- trigonal YSiTe3 in P-31m: AK13 hole conductivity effective mass (directional harmonic mean) 0.458 m_e
- hexagonal KCdGeO3F in P-6m2: vdW-DF (remark: doubtful) hole conductivity effective mass (directional harmonic mean) 3.175 m_e
- monoclinic Y2C3N6 in C2/m, -1.2% biaxial strain in the (001) plane: DFT-PBEsol (remark: doubtful) hole conductivity effective mass (directional harmonic mean) 1.454 m_e
- tetragonal LiAlSe2 in I-42d: DFT (LDA) hole conductivity effective mass (directional harmonic mean) 0.518 m_e
- monoclinic Ga3Al3Sb2PAs3 in Cm, +3% uniaxial strain along [100], other dimensions held: DFT-PBEsol hole conductivity effective mass (directional harmonic mean) 0.140 m_e, total energy per atom referenced to zero strain 7.928 meV per atom, uniaxial stress σ (positive in tension) 3.516 GPa
- Ba2InO3Br in P4/nmm: optB88-vdW hole conductivity effective mass (directional harmonic mean) 0.907 m_e
- orthorhombic Cs2PdO2 in Immm: DFT-r2SCAN hole conductivity effective mass (directional harmonic mean) 1.521 m_e, Hill shear modulus 24.28 GPa, Hill Young's modulus E_H 63.79 GPa, polycrystalline Poisson's ratio ν (Hill average) 0.314, polycrystalline longitudinal elastic wave velocity v_l 3.693 km/s
- zinc-blende CdSe in F-43m, +1.6% biaxial strain in the (110) plane: mBEEF hole conductivity effective mass (directional harmonic mean) 0.281 m_e, total energy per atom referenced to zero strain 3.067 meV per atom, mean in-plane stress σ_∥ (positive = tensile) 1.293 GPa; vs measured: unstrained CdSe (P63mc): hole mass = 0.6 m_e (density-of-states)
- monoclinic Cd4HfSiO8 in P2/m: mBJ hole conductivity effective mass (directional harmonic mean) 2.977 m_e
- BaPb2Te3 in P-3m1: vdW-DF2 hole conductivity effective mass (directional harmonic mean) 0.319 m_e, Hill shear modulus 18.52 GPa, Hill Young's modulus E_H 46.83 GPa, elastic constant C11 56.24 GPa, elastic constant C12 16.53 GPa
- rhombohedral PdSnF6 in R-3m: DFT-PBEsol hole conductivity effective mass (directional harmonic mean) 1.755 m_e
- orthorhombic LiCuZnHfS4 in P222, +2% uniaxial strain along [010], other dimensions held: TPSS hole conductivity effective mass (directional harmonic mean) 1.457 m_e